{"compound": "Ga₂CoNb₅", "space_group": "No. 140", "method": "DFT (r2SCAN)", "largest local moment [Bohr magnetons]": 0.80, "magnetization [T]": 0.00, "magnitude of the spin polarization at the Fermi level [%]": 0.00, "E(lowest non-FM order) − E(FM) [meV per magnetic atom]": -9}
{"compound": "Ni3MnO4", "space_group": "I4/mmm", "method": "r2SCANh", "largest local moment [Bohr magnetons]": 4.14, "magnetization [T]": 0.00, "E(lowest non-FM order) − E(FM) [meV per magnetic atom]": -96}